Computed values

According to ωB97X-D3(BJ), gaseous SbCl2(NHtBu) (name: (tert-butylamido)dichloroantimony) has a shortest distance from the central antimony atom to a ligand chlorine atom of 2.334 Å, a longest Sb–Cl distance from the central atom to a ligand of 2.369 Å, a distance between the antimony and nitrogen atoms of 1.978 Å, a θ_Cl-Sb-Cl of 96 degrees, a smallest chlorine–antimony–nitrogen angle of 92 degrees and a widest Cl–Sb–N angle of 101 degrees.